Calculated properties

NaAgF2 [P4/mmm] was studied in PBE+rVV10L (remark: doubtful: it includes the strain energy of another functional's geometry), where its energy of mixing from AgF and NaF in the Fm-3m structure equals 25.08 meV/atom.
Within PBE+D3(BJ), NaAg3F4 [Pm-3m] (remark: doubtful: it includes the strain energy of another functional's geometry) is found to have an energy of mixing from AgF and NaF in the Fm-3m structure of 18.49 meV/atom.